DFT results

* Ti6GaC (R-3), dilute Sn solute: r2SCAN enthalpy of solution of Sn -1.68 eV, enthalpy of solution of Sn at saturation -0.31 eV, ΔV_rel(Sn) 5.8 Å³
* cementite-type Co3C, dilute Sn impurity: r2SCAN enthalpy of solution of Sn 2.07 eV, enthalpy of solution of Sn at saturation 2.07 eV, ΔV_rel(Sn) 11.1 Å³
* Ti3GaC2 MAX phase, dilute Sn impurity: r2SCAN enthalpy of solution of Sn -1.13 eV, enthalpy of solution of Sn at saturation -0.31 eV, ΔV_rel(Sn) 4.2 Å³
* ZrTi5C3 (C2/m), dilute Sn solute: r2SCAN enthalpy of solution of Sn 2.46 eV, enthalpy of solution of Sn at saturation 4.17 eV, ΔV_rel(Sn) 4.0 Å³
* CoIr8 (No. 139), dilute Sn impurity: r2SCAN enthalpy of solution of Sn 0.29 eV, enthalpy of solution of Sn at saturation 0.80 eV, ΔV_rel(Sn) 5.2 Å³
* CaF2-type NiSi2, dilute Sn impurity: r2SCAN enthalpy of solution of Sn 1.30 eV, enthalpy of solution of Sn at saturation 1.30 eV, ΔV_rel(Sn) 11.3 Å³, binding energy between a vacancy and a solute Sn atom 0.42 eV
* MoB3 (No. 166), dilute Sn impurity: r2SCAN enthalpy of solution of Sn 4.59 eV, enthalpy of solution of Sn at saturation 4.59 eV, ΔV_rel(Sn) 7.0 Å³
* Hf3BN2 (Immm), dilute Sn solute: r2SCAN enthalpy of solution of Sn 5.01 eV, enthalpy of solution of Sn at saturation 5.73 eV, ΔV_rel(Sn) 3.2 Å³
* Hf4N3 (No. 160), dilute Sn impurity: r2SCAN enthalpy of solution of Sn 1.71 eV, enthalpy of solution of Sn at saturation 2.26 eV, ΔV_rel(Sn) 5.6 Å³
* CrB-type YGe, dilute Sn impurity: r2SCAN enthalpy of solution of Sn -0.25 eV, enthalpy of solution of Sn at saturation 0.23 eV, ΔV_rel(Sn) 9.5 Å³
* Co8Ga (No. 139), dilute Sn impurity: r2SCAN enthalpy of solution of Sn 0.80 eV, enthalpy of solution of Sn at saturation 0.80 eV, ΔV_rel(Sn) 6.5 Å³
* ScTi9N9 (No. 2), dilute Sn impurity: r2SCAN enthalpy of solution of Sn 4.87 eV, enthalpy of solution of Sn at saturation 4.87 eV, ΔV_rel(Sn) 5.5 Å³